{"formula": "SnCSi10", "sg": "C222, orthorhombic", "xc": "PBEsol", "energy of mixing from CSi5 and SnSi5 in the I-4m2 structure [meV/atom]": -31.54}